Calculated properties

PET-OMat-S (machine-learned potential) gives strontium indium phosphide (SrIn2P2) (space group R-3m) (same cell size and shape as CaIn2P2) (remark: without LO-TO splitting) a highest zone-center phonon of 286 cm-1.